RbAu4In2 (I4/mcm), r2SCAN structure
functional: LAK + Boltzmann transport with a constant relaxation time
remark: the same calculation in r2SCAN missed its lab check on Hall coefficients for a constant mean free path; the mean Hall coefficient's sign depends on the scattering that is assumed; so anisotropic that a polycrystal's value can lie far from the mean
ordinary low-field Hall coefficient RH for B ∥ a at 295 K (negative for electrons): -3.33 ×10⁻¹⁰ m³/C
295 K low-field ordinary Hall coefficient (B along c, electrons negative, holes positive): 9.26 ×10⁻¹⁰ m³/C
295 K ordinary Hall coeff. (low field, avg. over directions, − for electrons, + for holes): 0.865 ×10⁻¹⁰ m³/C

B19 MoRh, r2SCAN structure, axes b < a < c
functional: r²SCAN + SOC + Boltzmann transport with a constant relaxation time
remark: the same calculation in r2SCAN missed its lab check on Hall coefficients for a constant mean free path; the lattice has imaginary phonons at 295 K in one or more functionals
ordinary low-field Hall coefficient RH for B ∥ a at 295 K (negative for electrons): 1.80 ×10⁻¹⁰ m³/C
ordinary Hall coefficient for B ∥ b and ωcτ ≪ 1 at 295 K (RH < 0 for electrons): 2.65 ×10⁻¹⁰ m³/C
295 K low-field ordinary Hall coefficient (B along c, electrons negative, holes positive): 0.932 ×10⁻¹⁰ m³/C
295 K ordinary Hall coeff. (low field, avg. over directions, − for electrons, + for holes): 1.79 ×10⁻¹⁰ m³/C

AgMo6S8 (R-3, no. 148), r2SCAN structure
functional: LAK + Boltzmann transport with a constant mean free path
remark: the same calculation in r2SCAN missed its lab check
ordinary low-field Hall coefficient RH for B ∥ a at 295 K (negative for electrons): -0.352 ×10⁻¹⁰ m³/C
295 K low-field ordinary Hall coefficient (B along c, electrons negative, holes positive): -0.669 ×10⁻¹⁰ m³/C
295 K ordinary Hall coeff. (low field, avg. over directions, − for electrons, + for holes): -0.458 ×10⁻¹⁰ m³/C

Fe3C-type Pd3Si, r2SCAN structure, axes c < a < b
functional: r²SCAN + Boltzmann transport with a constant mean free path
remark: this method missed its lab check; the bands' parts of the mean Hall coefficient nearly cancel, so unequal scattering could change even its sign
ordinary low-field Hall coefficient RH for B ∥ a at 295 K (negative for electrons): 7.93 ×10⁻¹⁰ m³/C
ordinary Hall coefficient for B ∥ b and ωcτ ≪ 1 at 295 K (RH < 0 for electrons): -11.7 ×10⁻¹⁰ m³/C
295 K low-field ordinary Hall coefficient (B along c, electrons negative, holes positive): 5.14 ×10⁻¹⁰ m³/C
295 K ordinary Hall coeff. (low field, avg. over directions, − for electrons, + for holes): 0.446 ×10⁻¹⁰ m³/C

NiPdTe (Pnma), r2SCAN structure, axes b < c < a
functional: HSE06 + Boltzmann transport with a constant relaxation time
remark: the same calculation in r2SCAN missed its lab check on Hall coefficients for a constant mean free path
ordinary low-field Hall coefficient RH for B ∥ a at 295 K (negative for electrons): -0.192 ×10⁻¹⁰ m³/C
ordinary Hall coefficient for B ∥ b and ωcτ ≪ 1 at 295 K (RH < 0 for electrons): -5.22 ×10⁻¹⁰ m³/C
295 K low-field ordinary Hall coefficient (B along c, electrons negative, holes positive): 4.54 ×10⁻¹⁰ m³/C
295 K ordinary Hall coeff. (low field, avg. over directions, − for electrons, + for holes): -0.288 ×10⁻¹⁰ m³/C

LuAgSn (P63mc), r2SCAN structure
functional: r²SCAN + Boltzmann transport with a constant mean free path
remark: this method missed its lab check; the mean Hall coefficient's sign depends on the scattering that is assumed; the bands' parts of the mean Hall coefficient nearly cancel, so unequal scattering could change even its sign; so anisotropic that a polycrystal's value can lie far from the mean
ordinary low-field Hall coefficient RH for B ∥ a at 295 K (negative for electrons): -19.5 ×10⁻¹⁰ m³/C
295 K low-field ordinary Hall coefficient (B along c, electrons negative, holes positive): 0.848 ×10⁻¹⁰ m³/C
295 K ordinary Hall coeff. (low field, avg. over directions, − for electrons, + for holes): -12.7 ×10⁻¹⁰ m³/C

Sc3OsC4 (Immm, no. 71), r2SCAN structure, axes a < b < c
functional: PBEsol + Boltzmann transport with a constant mean free path
remark: the same calculation in r2SCAN missed its lab check; the mean Hall coefficient's sign depends on the scattering that is assumed; so anisotropic that a polycrystal's value can lie far from the mean
ordinary low-field Hall coefficient RH for B ∥ a at 295 K (negative for electrons): -0.192 ×10⁻¹⁰ m³/C
ordinary Hall coefficient for B ∥ b and ωcτ ≪ 1 at 295 K (RH < 0 for electrons): -1.84 ×10⁻¹⁰ m³/C
295 K low-field ordinary Hall coefficient (B along c, electrons negative, holes positive): -1.33 ×10⁻¹⁰ m³/C
295 K ordinary Hall coeff. (low field, avg. over directions, − for electrons, + for holes): -1.12 ×10⁻¹⁰ m³/C

C15 ZrMo2, r2SCAN structure
functional: PBEsol + Boltzmann transport with a constant mean free path
remark: the same calculation in r2SCAN missed its lab check
ordinary Hall coefficient R0 in the weak-field limit at 295 K (negative for electron-like carriers): 0.265 ×10⁻¹⁰ m³/C

B11 TiAu (P4/nmm, no. 129), r2SCAN structure
functional: r²SCAN + Boltzmann transport with a constant relaxation time
remark: this method missed its lab check on Hall coefficients for a constant mean free path; so anisotropic that a polycrystal's value can lie far from the mean
ordinary low-field Hall coefficient RH for B ∥ a at 295 K (negative for electrons): 0.086 ×10⁻¹⁰ m³/C
295 K low-field ordinary Hall coefficient (B along c, electrons negative, holes positive): 1.49 ×10⁻¹⁰ m³/C
295 K ordinary Hall coeff. (low field, avg. over directions, − for electrons, + for holes): 0.555 ×10⁻¹⁰ m³/C

lacunar spinel GaTa4Se8, r2SCAN structure
functional: PBEsol + Boltzmann transport with a constant mean free path
remark: the same calculation in r2SCAN missed its lab check
ordinary Hall coefficient R0 in the weak-field limit at 295 K (negative for electron-like carriers): -11.2 ×10⁻¹⁰ m³/C

LaNiC2 (Amm2, no. 38), r2SCAN structure, axes a < b < c
functional: HSE06 + Boltzmann transport with a constant relaxation time
remark: the same calculation in r2SCAN missed its lab check on Hall coefficients for a constant mean free path; a component's sign depends on the scattering that is assumed; so anisotropic that a polycrystal's value can lie far from the mean
ordinary low-field Hall coefficient RH for B ∥ a at 295 K (negative for electrons): 8.47 ×10⁻¹⁰ m³/C
ordinary Hall coefficient for B ∥ b and ωcτ ≪ 1 at 295 K (RH < 0 for electrons): -1.10 ×10⁻¹⁰ m³/C
295 K low-field ordinary Hall coefficient (B along c, electrons negative, holes positive): -0.782 ×10⁻¹⁰ m³/C
295 K ordinary Hall coeff. (low field, avg. over directions, − for electrons, + for holes): 2.20 ×10⁻¹⁰ m³/C

Li2RhGa (F-43m, no. 216), r2SCAN structure
functional: r²SCAN + SOC + Boltzmann transport with a constant mean free path
remark: the same calculation in r2SCAN missed its lab check; the mean Hall coefficient's sign depends on the scattering that is assumed
ordinary Hall coefficient R0 in the weak-field limit at 295 K (negative for electron-like carriers): -0.294 ×10⁻¹⁰ m³/C

LaPtSn (P-62m, no. 189), r2SCAN structure
functional: r²SCAN + Boltzmann transport with a constant mean free path
remark: this method missed its lab check; the mean Hall coefficient's sign depends on the scattering that is assumed; so anisotropic that a polycrystal's value can lie far from the mean
ordinary low-field Hall coefficient RH for B ∥ a at 295 K (negative for electrons): -1.28 ×10⁻¹⁰ m³/C
295 K low-field ordinary Hall coefficient (B along c, electrons negative, holes positive): -25.9 ×10⁻¹⁰ m³/C
295 K ordinary Hall coeff. (low field, avg. over directions, − for electrons, + for holes): -9.50 ×10⁻¹⁰ m³/C

Ag3BO3 (R32, no. 155), r2SCAN structure
functional: HSE06 + Boltzmann transport with a constant mean free path
remark: the same calculation in r2SCAN missed its lab check; its Fermi surface is small, so slight doping could change this greatly; the lattice has imaginary phonons at 295 K in one or more functionals; a component's sign depends on the scattering that is assumed
ordinary low-field Hall coefficient RH for B ∥ a at 295 K (negative for electrons): -819 ×10⁻¹⁰ m³/C
295 K low-field ordinary Hall coefficient (B along c, electrons negative, holes positive): -2120 ×10⁻¹⁰ m³/C
295 K ordinary Hall coeff. (low field, avg. over directions, − for electrons, + for holes): -1250 ×10⁻¹⁰ m³/C

LaMg2Ni (Cmcm, no. 63), r2SCAN structure, axes a < c < b
functional: HSE06 + Boltzmann transport with a constant relaxation time
remark: the same calculation in r2SCAN missed its lab check on Hall coefficients for a constant mean free path; a component's sign depends on the scattering that is assumed; so anisotropic that a polycrystal's value can lie far from the mean
ordinary low-field Hall coefficient RH for B ∥ a at 295 K (negative for electrons): 5.83 ×10⁻¹⁰ m³/C
ordinary Hall coefficient for B ∥ b and ωcτ ≪ 1 at 295 K (RH < 0 for electrons): -1.67 ×10⁻¹⁰ m³/C
295 K low-field ordinary Hall coefficient (B along c, electrons negative, holes positive): -7.15 ×10⁻¹⁰ m³/C
295 K ordinary Hall coeff. (low field, avg. over directions, − for electrons, + for holes): -0.998 ×10⁻¹⁰ m³/C

La2Au (Pnma), r2SCAN structure, axes b < a < c
functional: HSE06 + Boltzmann transport with a constant relaxation time
remark: the same calculation in r2SCAN missed its lab check on Hall coefficients for a constant mean free path; a component's sign depends on the scattering that is assumed; so anisotropic that a polycrystal's value can lie far from the mean
ordinary low-field Hall coefficient RH for B ∥ a at 295 K (negative for electrons): 3.13 ×10⁻¹⁰ m³/C
ordinary Hall coefficient for B ∥ b and ωcτ ≪ 1 at 295 K (RH < 0 for electrons): 6.03 ×10⁻¹⁰ m³/C
295 K low-field ordinary Hall coefficient (B along c, electrons negative, holes positive): 0.414 ×10⁻¹⁰ m³/C
295 K ordinary Hall coeff. (low field, avg. over directions, − for electrons, + for holes): 3.19 ×10⁻¹⁰ m³/C